First-principles data

GGA-PBEsol gives HgMg₂Se₆Zn₃ (P3m1) an elastic Debye temperature of 222.7 K.
GGA-PBEsol gives GeSc₃Te₂ (Immm) an elastic Debye temperature of 324.9 K.
GGA-PBEsol gives RhTiZr₂ (P4/mmm) an elastic Debye temperature of 311.4 K.
GGA-PBEsol gives CuMgNbNi (F4̄3m) an elastic Debye temperature of 401.4 K.
r²SCAN predicts that BIBO (B₃BiO₆) has an elastic Debye temperature of 373.8 K.
r²SCAN gives AsInO₄ (I4₁/amd) an elastic Debye temperature of 475.0 K.
GFN1-xTB (tight binding) predicts that Al₄AsP₃ (Pmm2) has an elastic Debye temperature of 437.8 K.
rVV10 gives GeHg₃O₄ (P1) an elastic Debye temperature of 164.6 K.